Calculated properties

Within DFT-PBEsol, Al2 Pd1 Pt1 Zr2 (No. 187) is found to have an in-plane ρλ product of 22.68 10⁻¹⁶ Ω m², a product of resistivity and electron mean free path along the c direction of 5.217 10⁻¹⁶ Ω m², a Poisson's ratio (Voigt–Reuss–Hill average) of 0.345, a longitudinal sound speed in the polycrystalline material of 4.939 km/s, a transverse elastic wave velocity in the polycrystal of 2.403 km/s and a Θ_D (elastic) of 313.8 K. Within DFT-r2SCAN, Si1 Ta1 (No. 141) is found to have an in-plane ρλ product of 8.043 10⁻¹⁶ Ω m² and a product of resistivity and electron mean free path along the c direction of 8.708 10⁻¹⁶ Ω m². Within DFT-r2SCAN, Ag1 Cu1 Pd1 Zn1 (No. 99) is found to have an in-plane ρλ product of 8.849 10⁻¹⁶ Ω m² and a product of resistivity and electron mean free path along the c direction of 10.05 10⁻¹⁶ Ω m². Within DFT-r2SCAN, C1 Y3 (No. 166) is found to have an in-plane ρλ product of 21.21 10⁻¹⁶ Ω m² and a product of resistivity and electron mean free path along the c direction of 23.17 10⁻¹⁶ Ω m². Ag1 Au1 Pd1 Y1 (No. 119) was studied in GAM, where its in-plane ρλ product equals 12.99 10⁻¹⁶ Ω m² and its product of resistivity and electron mean free path along the c direction equals 17.70 10⁻¹⁶ Ω m². Within DFT-PBEsol, C1 Ge1 Si2 (No. 156) (biaxially strained by +2.4% in the (0001) plane) is found to have an in-plane ρλ product of 19.73 10⁻¹⁶ Ω m², a product of resistivity and electron mean free path along the c direction of 66.50 10⁻¹⁶ Ω m², an E_strain of 9.938 meV per atom and an average in-plane stress (tensile positive) of 4.566 GPa. Within DFT-r2SCAN, Cu1 Ti2 (No. 139) is found to have an in-plane ρλ product of 15.26 10⁻¹⁶ Ω m² and a product of resistivity and electron mean free path along the c direction of 21.38 10⁻¹⁶ Ω m². Within r²SCAN+SOC, Pd1 V1 (No. 123) is found to have an in-plane ρλ product of 7.041 10⁻¹⁶ Ω m² and a product of resistivity and electron mean free path along the c direction of 7.575 10⁻¹⁶ Ω m². Ca1 Ge1 Zn3 (No. 99) was studied in DFT-PBEsol, where its in-plane ρλ product equals 14.92 10⁻¹⁶ Ω m², its product of resistivity and electron mean free path along the c direction equals 18.26 10⁻¹⁶ Ω m², its Poisson's ratio (Voigt–Reuss–Hill average) equals 0.211, its longitudinal sound speed in the polycrystalline material equals 4.832 km/s, its transverse elastic wave velocity in the polycrystal equals 2.925 km/s and its Θ_D (elastic) equals 366.2 K. Na (No. 229) ((111) plane strained biaxially by -2.25%, remaining dimensions unchanged) was studied in DFT-r2SCAN, where its in-plane ρλ product equals 13.87 10⁻¹⁶ Ω m², its product of resistivity and electron mean free path along the c direction equals 13.88 10⁻¹⁶ Ω m², its E_strain equals 2.083 meV per atom and its average in-plane stress (tensile positive) equals -0.438 GPa. C1 In1 Y2 (No. 166) was studied in DFT-PBEsol, where its in-plane ρλ product equals 17.53 10⁻¹⁶ Ω m², its product of resistivity and electron mean free path along the c direction equals 26.31 10⁻¹⁶ Ω m², its Poisson's ratio (Voigt–Reuss–Hill average) equals 0.321, its longitudinal sound speed in the polycrystalline material equals 4.380 km/s, its transverse elastic wave velocity in the polycrystal equals 2.249 km/s and its Θ_D (elastic) equals 267.3 K.